Calculated properties

When Pt4S3Se5 (P3m1) (ordered P3m1 structure with 38% unlike-atom pairs) is calculated with LDA, the density of states within about 0.4 eV of the Fermi level is 0.242 states/eV per atom.